crystal & space group & system & method & remark & result \\
\hline
Sr6Mo5O20(AsO4) & P-1 & - & r²SCAN & - & volume 15 Å3/atom \\
Sr16Sn7PoO32 & P2/m & - & r2SCANh & - & net magnetic moment μ 0.0 Bohr magnetons per atom \\
Li5Si2 & R-3m & (0001) facet & RPBE & on (0001), N next to Li, H to Li and Si & RPBE activation energy for NH3 dissociation from the gas phase 0.43 eV; ΔE‡(NH3* dissociation, RPBE) 0.97 eV; ETS for NH3 dissociation in RPBE 0.43 eV; RPBE dissociative adsorption energy of NH3 (adjacent fragments) -0.93 eV \\
Li3Ni2 & R-3m & (01-18) facet & GGA-PBEsol & - & vacuum work function 2.6 eV \\